First-principles data

| crystal | system | method | remark | ionization potential [eV] |
|---|---|---|---|---|
| Ga1 Ge2 S5 Sb1 | 2D sheet | SCAN | doubtful | 5.08 |
| AgBP2S6 | sheet, +0.75% biaxial strain in its plane | PBE0@PBE | - | 6.86 |
| O4 Pb1 Sn3 | 2D sheet, uniaxial strain εyy = -1.6%, y in-plane and ⊥ shortest lattice vector | HSE06@PBE | doubtful | 6.09 |
| indium monotelluride | 2D sheet | PBE0@PBE | - | 6.18 |